* Te4SbAs3I4 (Cm): LDA (remark: doubtful: it includes the strain energy of another functional's geometry) E_mix (ref. TeAsI and TeSbI, both P21/m) 8.540 meV/atom